First-principles data

Calculations on NbPd9Ag2 (P4/mmm, No. 123) with hybrid DFT (HSE06) yield a density of states within about 0.4 eV of the Fermi level of 0.495 states/eV per atom.

Calculations on Hf2Nb4CN5 (P3m1, No. 156) with hybrid DFT (HSE06) yield a density of states within about 0.4 eV of the Fermi level of 0.240 states/eV per atom.

Calculations on a bismuth atom occupying an iridium lattice site in NiAs-type IrSn (8.33% Bi-doped) with DFT (PBEsol) yield a density of states within about 0.4 eV of the Fermi level of 0.521 states/eV per atom.

With DFT (PBEsol), we obtain for a chlorine-on-oxygen substitution (ClO) (4-fold site) in NiCu3O6 (Cmmm, No. 65) (1 of 18 replaced) a density of states within about 0.4 eV of the Fermi level of 0.699 states/eV per atom, a spin polarisation near the Fermi level of -1.63 %, a net spin moment of the cell of 2.664 μB and a largest spin moment on one atom of 0.502 μB.

With MS0, we obtain for La2Sc (Immm, No. 71) a density of states within about 0.4 eV of the Fermi level of 1.451 states/eV per atom.

With DFT (r2SCAN), we obtain for TiMoSn (I4/mmm, No. 139) a density of states within about 0.4 eV of the Fermi level of 0.753 states/eV per atom.

With TASK, we obtain for Hf substituting for Ta in TaNbW2 (P4/mmm) (1 in 8) a density of states within about 0.4 eV of the Fermi level of 0.753 states/eV per atom.

Calculations on a platinum-on-niobium substitution (PtNb) (12-fold site) in Nb5Se4 (I4/m, No. 87) (doped with 6.67% platinum) with MS0 yield a density of states within about 0.4 eV of the Fermi level of 0.499 states/eV per atom.

Calculations on a neutral Ir interstitial in YIr6Ge3Si (P-6m2) (33-atom cell) with HISS yield a density of states within about 0.4 eV of the Fermi level of 0.255 states/eV per atom.

With DFT (r2SCAN), we obtain for an iron-on-platinum substitution (FePt) in PtAuCuIn (I-4m2, No. 119) (1 of 8 replaced) a density of states within about 0.4 eV of the Fermi level of 0.331 states/eV per atom, a spin polarisation near the Fermi level of -7.41 % and a largest spin moment on one atom of 2.968 μB.

With DFT (r2SCAN), we obtain for a lead-on-titanium substitution (PbTi) (site 2 of 2) in HfZrTi2N4 (P4mm, No. 99) (1 of 8 replaced) a density of states within about 0.4 eV of the Fermi level of 0.346 states/eV per atom.

With DFT (PBEsol), we obtain for Pt substituting for Ag in AuAg2 (I4/mmm) (1 in 18) (remark: doubtful) a density of states within about 0.4 eV of the Fermi level of 0.238 states/eV per atom.

With LAK, we obtain for a neutral C interstitial in Ca3HfPd4 (P4/mmm) (32-atom cell) a density of states within about 0.4 eV of the Fermi level of 0.451 states/eV per atom.

With DFT (PBEsol), we obtain for Y2CrAgC (P4/mmm, No. 123) a density of states within about 0.4 eV of the Fermi level of 0.581 states/eV per atom, a spin polarisation near the Fermi level of -16.00 % and a largest spin moment on one atom of 1.955 μB.

With hybrid DFT (HSE06), we obtain for a manganese-on-titanium substitution (Mn_Ti) in ZrTi2V3C6 (C2/m, No. 12) (1 of 4 replaced) a density of states within about 0.4 eV of the Fermi level of 0.260 states/eV per atom, a spin polarisation near the Fermi level of 27.10 %, a net spin moment of the cell of 5.975 μB and a largest spin moment on one atom of 3.186 μB.

Calculations on Ga substituting for Mn in MnTe2 (P-3m1) (1 in 9) with MS-B86bl yield a density of states within about 0.4 eV of the Fermi level of 0.434 states/eV per atom, a spin polarisation near the Fermi level of 42.52 %, a net spin moment of the cell of 24.61 μB and a largest spin moment on one atom of 3.520 μB.

With DFT (PBEsol), we obtain for Si substituting for Al (5-fold site) in La2Zn5Al3 (C222) (1 in 9) a density of states within about 0.4 eV of the Fermi level of 0.417 states/eV per atom.

With optB88-vdW, we obtain for Y3PtGa3 (P-1, No. 2) a density of states within about 0.4 eV of the Fermi level of 0.722 states/eV per atom.

Calculations on an aluminum-on-silicon substitution (AlSi) in Ti6GaSi (P-6m2, No. 187) (1 of 6 replaced) with DFT (r2SCAN) yield a density of states within about 0.4 eV of the Fermi level of 0.854 states/eV per atom.

With DFT (LDA), we obtain for a germanium-on-aluminum substitution (GeAl) in Fe2Al3Si (Fd-3m, No. 227) (1 of 12 replaced) a density of states within about 0.4 eV of the Fermi level of 0.577 states/eV per atom.

Calculations on a mercury-on-indium substitution (HgIn) (site 1 of 3) in In6GaSb7 (C2/m, No. 12) (1 of 18 replaced) with DFT (PBEsol) yield a density of states within about 0.4 eV of the Fermi level of 0.571 states/eV per atom.

With hybrid DFT (HSE06), we obtain for Ti8C5 (R-3m) a density of states within about 0.4 eV of the Fermi level of 0.335 states/eV per atom.

Calculations on an indium-on-germanium substitution (InGe) (site 2 of 3) in ordered Sn0.4Ge0.6 (C2/m, No. 12) (1 of 18 replaced) with DFT (r2SCAN) yield a density of states within about 0.4 eV of the Fermi level of 0.141 states/eV per atom.

With DFT (r2SCAN), we obtain for YZr2Pd9 (P4/mmm, No. 123) a density of states within about 0.4 eV of the Fermi level of 0.133 states/eV per atom.

With DFT (PBEsol), we obtain for Ca2IrGaO6 (C2/m, No. 12) a density of states within about 0.4 eV of the Fermi level of 0.474 states/eV per atom, a spin polarisation near the Fermi level of -26.51 % and a largest spin moment on one atom of 0.758 μB.

Calculations on an indium-on-tungsten substitution (InW) in TiW2NbSe8 (P-6m2, No. 187) (doped with 25% indium) with N12-SX yield a density of states within about 0.4 eV of the Fermi level of 0.264 states/eV per atom.

With DFT (r2SCAN), we obtain for a neutral Mn vacancy in VCr2Mn (F-43m) (32-atom cell) (remark: doubtful) a density of states within about 0.4 eV of the Fermi level of 0.486 states/eV per atom, a spin polarisation near the Fermi level of 20.18 %, a net spin moment of the cell of 3.251 μB and a largest spin moment on one atom of 3.053 μB.

Calculations on TiFeIrIn (F-43m) with DFT (PBEsol) yield a density of states within about 0.4 eV of the Fermi level of 0.464 states/eV per atom.

Calculations on Hf7C3 (R-3m) with mTASK yield a density of states within about 0.4 eV of the Fermi level of 0.448 states/eV per atom.

Calculations on an indium-on-zinc substitution (InZn) (4-fold site) in Ba2Au4AgZn3 (C222, No. 21) (1 of 9 replaced) with DFT (PBEsol) yield a density of states within about 0.4 eV of the Fermi level of 0.433 states/eV per atom.

Calculations on Ti5As3 (P63/mcm, No. 193) with HISS yield a density of states within about 0.4 eV of the Fermi level of 0.608 states/eV per atom.

Calculations on a neutral strontium vacancy (VSr) in Sr2LuWO6 (C2/m, No. 12) (calculated in a cell of 30 atoms) with DFT (r2SCAN) yield a density of states within about 0.4 eV of the Fermi level of 0.257 states/eV per atom.